crystal, space group, system, method, remark, result
amidinate transfer from Al(Me-amd)I* to the Al/Ni-terminated NiAl(110) surface to give AlI* and Me-amd*, -, "Me-amd: N,N'-dimethylacetamidinate", RPBE//rev-vdW-DF2, this method puts whole depositions too far uphill, reaction energy (each species adsorbed separately) 0.43 eV
orthorhombic hafnium oxide, "Pca21, no. 29", W in an interstitial position, r²SCAN with HSE06 band edges, a lower state may be missing; a further charge may be stable, highest stable charge 6 e; lowest stable charge 0.00 e
H3O⁺-mediated Si–O bond hydrolysis in Si(OH)2F–OSi(OH)3 (SiO2 cluster model) in aqueous solution, -, "1 M etchant, 3 more waters treated explicitly, associative channel, distinct from the lowest-lying path found", LC-ωPBE-D3(BJ)/SMD//B3LYP-D4, "this method missed its lab check; probably too high, as the hydronium must stay beside the bond", Gibbs energy barrier at 25 °C (largest rise from the reactants or any minimum reached first) 79.3 kJ/mol
polar orthorhombic Hf0.25Zr0.75O2 (space group 29) with cation-site Ca at 3.12% and compensating O vacancies on 1.56% of the O sublattice, -, "0 GPa, Zr24Hf7CaO63 quasirandom supercell, single configuration", r²SCAN+rVV10, -, density 6.872 g/cm³; effective polar phonon frequency 303 cm-1
a-In-Zn-O (cation ratio In:Zn = 1:3), -, "In atom (neighbours O at 2.09, 2.14, 2.20, 2.21 and 2.41 Å; nearest metal Zn at 3.12 Å; 2.09 Å from the defect) at an O vacancy (charge +1; the missing O was bonded to 2 In and 2 Zn; nearest metals Zn at 1.8 Å, In at 2.1 Å, Zn at 2.2 Å, In at 2.9 Å and Zn at 3.0 Å)", HSE06 on r²SCAN geometries, not checked against measurements; a learned potential made the glass; it may ionize in a larger cell; this method's Ga and In couplings were 30 to 70% too small in two measured radicals; the isotropic part lacks core polarization; this form is never the stable one in HSE06, isotropic ¹¹⁵In hyperfine coupling 1295 MHz; principal ¹¹⁵In hyperfine value (smallest in size) 1250 MHz; principal ¹¹⁵In hyperfine value (middle in size) 1253 MHz; principal ¹¹⁵In hyperfine value (largest in size) 1381 MHz
atomic H adsorbed on Mo(110) precovered with 1.8 CH2CHCH2 per nm², -, 1.12 nm² cell, rev-vdW-DF2, this method missed its lab check on clean surfaces, formation energy (against H2(g)) -0.75 eV; change in adsorption energy from the clean surface (positive if weaker) -0.04 eV
(2×2)-O_hcp/Ru(0001) at θ_O = 0.25, -, "C atom (in C6H5S; bonded to H and 2 C, and to Ru of the surface; C-C 1.41 to 1.44 Å, C-surface Ru 2.36 Å) of reacted PhSH (split into C6H5S (on O and Ru) and H (on Ru)), adsorbate coverage of 0.99 per nm²", PBEsol ΔSCF on r²SCAN+rVV10 geometries, not checked against measurements; other products may be lower, "core-level C 1s binding-energy shift (relative to C bonded to H and 2 C in gaseous PhSH, 1.39 and 1.40 Å from its heavy neighbours, after adding the adsorbate-free surface's work function) -0.56 eV"
amorphous indium gallium zinc oxide with an atomic ratio of In:Ga:Zn = 1:1:2, -, "Zn atom (bonded to 4 O; to 5 O without the defect; 3.38 Å from the defect) at interstitial H (charge -1; as H on metal; nearest metals Zn at 1.7 Å, In at 1.9 Å, Ga at 2.9 Å, Zn at 3.4 Å and Zn at 3.5 Å)", r²SCAN, such values missed their lab check; a learned potential made the glass; usually not the lowest form at this charge, quadrupole coupling C_Q of ⁶⁷Zn -21.9 MHz; field-gradient asymmetry η 0.26
α-cristobalite SiO2(101) slab with single (Q3) silanols at a coverage of 4.9 nm⁻², -, "O atom (in a molecule with no bond to the surface; bonded to C; accepting 2 H bonds from O) of intact adsorbed tBuCOOH, adsorbate coverage of 0.61 per nm²", HSE06 ΔSCF on r²SCAN+rVV10 geometries, not checked against measurements, core-level O 1s binding-energy shift (relative to O bonded to C in gaseous tBuCOOH) 0.15 eV
Sc3MgRu2, P4/mmm, -, TASK, not checked against measurements, Fermi surface area summed over both spins 24.3 Å⁻²; mean Fermi velocity 6.21 ×10⁵ m/s; density of states at the Fermi level 0.494 states/(eV atom)
aqueous cleavage of the Si-O bond of Si(OSiH3)F2-OSiH3 (a cluster model of SiO2) by water (helped by acetic acid), -, "associative pathway, 3 additional explicit waters, etchant concentration 1 mol/L", r²SCAN-D4/SMD//B3LYP-D4, this method missed its lab check; the change with temperature is unreliable, "log10 of the Eyring rate per bond in s⁻¹ (80 °C, 1 mol/L of etchant) 4.8"
amorphous indium gallium zinc oxide with an atomic ratio of In:Ga:Zn = 5:1:6, -, "O atom (bonded to 2 In and 2 Zn at 1.92 to 2.26 Å), pristine structure from quench run 4", r²SCAN with semicore states, "such values missed their lab check; a learned potential made the glass; the sign means little, as η is near 1", quadrupole coupling C_Q of ¹⁷O -2.00 MHz
monoclinic IGZO, "P2/m, no. 10", "Ag at the Ga position, Ga and Zn ordered in rows, charge +1, spin 1/2, about Cs symmetry, nucleus: O with 2 Zn at 1.99 to 2.00 Å, 1 Ga at 2.14 Å and 1 Ag at 2.25 Å, with the most spin", HSE, -, net p spin on the atom (in its PAW sphere) 0.526 electrons
MgF2(110), -, "reaction Mg* + F* + Sn(acac)2(g) → Mg(acac)* + SnF(acac)(g) at a top Mg atom (originally bonded to 5 F), lateral cell area of 1.58 nm²", rev-vdW-DF2//r²SCAN+rVV10, not checked against measurements, reaction energy of the ligand's uptake -0.48 eV
the reaction CH3CCH* → CH3CC* + H* on Ni-terminated δ-Ni2Si(100) (axes b < a < c), -, -, harmonic transition-state theory on r²SCAN+rVV10//rev-vdW-DF2, the same calculation in rev-vdW-DF2 missed its lab check on barriers, "log10 of the forward rate constant in s⁻¹ (200 °C) 3.5; log10 of the forward rate constant in s⁻¹ (300 °C) 5.2; log10 of the forward rate constant in s⁻¹ (400 °C) 6.4; log10 of the backward rate constant in s⁻¹ (300 °C, per site at unit coverages) 7.2; log10 of the reaction probability per collision from the gas (300 °C) 0.0"
freestanding (110)-oriented rutile TiO2 (P42/mnm) film 4 cation layers thick, -, "double-sided adsorption, 2 HF per side per (2×1) cell of 38 Å²", one-shot HSE06 on r²SCAN+rVV10 orbitals and geometries, not checked against measurements; sensitive to the arrangement of H; one-shot gaps come out too wide in this compound; the k-mesh can miss a band edge, "electron affinity (from the bulk band edge, mean of both faces) 4.06 eV"
pristine TiN(100), -, "reaction WF6 → WF6* (between the inhibitors) at a full inhibitor layer of butanethiol (bound by BuSH → C4H9S* + ½ H2; 5.6 per nm²), less one molecule per cell,, lateral cell area: 1.78 nm²", rev-vdW-DF2//r²SCAN+rVV10, "not checked against measurements; the inhibitors move aside, over an unknown barrier; the reference layer relaxed to a lower form; the top may be a constrained point on the way into the layer", transition-state energy (relative to the separated reactants) -0.26 eV; activation barrier (from the adsorbed state) 0.22 eV
aqueous [Hf(C3H2O4)(OH)2(H2O)3], -, "distorted pentagonal bipyramidal, singlet, ligand bound by 2 carboxyl O; ligand, in any protonation state: malonate", B3LYP-D4/C-PCM with no outer waters, -, O-H bond length of the most positive H 0.971 Å; zero-point energy 399.9 kJ/mol; coordination number of Hf 7
gas-phase insertion reaction of SiCl2 with WCl5 giving W(SiCl3)Cl4, -, -, PW6B95-D3(BJ)//ωB97X-D3(BJ), the same calculation in ωB97M-V missed its lab check on transition metals' reaction enthalpies; strong spin-orbit coupling is left out, reaction enthalpy at 298 K -159.0 kJ/mol
Σ29 (423)[11-2] coincidence site lattice symmetric tilt boundary in fcc rhodium, -, -, RPBE, not checked against measurements, work of separation 2.95 J/m²
polar orthorhombic (Pca21) Hf0.5Zr0.5O2 with Ga on 6.25% of the cation sites and compensating vacancies on 1.56% of the O sites, -, "(001) film at +2% biaxial strain, one quasi-random Hf15Zr15Ga2O63 cell", r²SCAN, not checked against measurements, calculated band gap (counting any defect levels) 3.94 eV
Y-alloyed layered hexagonal AlN (buckling fixed at zero) with an overall Y cation fraction of 8.33% and doped and undoped layers alternating along the c axis, -, "Al44Y4N48 periodic cell, no epitaxial constraint, relaxed lattice", GGA-PBEsol, not checked against measurements, lattice constant a 3.353 Å; lattice constant c 4.271 Å
gas-phase ion-pair formation e⁻ + ReO3Me → ReO2Me⁺ + O⁻ + e⁻, -, -, CCSD(T)//ωB97X-D3(BJ), not checked against measurements, thermochemical threshold energy at 0 K 14.10 eV
Al adatom on Al-terminated D023 Al3Zr(110), -, "unreconstructed surface, lowest-energy termination", RPBE + transition-state theory with r²SCAN vibrations, the same calculation in r2SCAN missed its lab check on pure metals' adatoms, "log10 of the defect's own diffusion coefficient in cm²/s at 300 °C (along [-110]) -7.8; log10 of the surface mass-transport diffusivity δD in cm³/s at 100 °C (along [-110], stoichiometric crystal) -22.9; log10 of the surface mass-transport diffusivity δD in cm³/s at 300 °C (along [-110], stoichiometric crystal) -17.9; log10 of the surface mass-transport diffusivity δD in cm³/s at 400 °C (along [-110], stoichiometric crystal) -16.6"